formula  case  method  remark  ¹⁷O quadrupole coupling constant (C_Q) [MHz]  η (EFG)
amorphous InGaZnO4 generated with a cooling rate of 3 K/ps  O atom (neighbours Ga at 1.89 Å (which has 4 O), In at 2.09 Å (6 O), Zn at 2.18 Å (3 O), In at 2.18 Å (6 O); 2.99 Å from the defect) at interstitial H (charge -1; as H on metal; nearest metals Zn at 1.5 Å, Ga at 2.5 Å, Ga at 2.7 Å, In at 2.9 Å and Ga at 3.0 Å)  LAK on r2SCAN geometries  such values missed their lab check; a learned potential made the glass; usually not the lowest form at this charge; includes a lasting rearrangement of the glass  3.50  0.54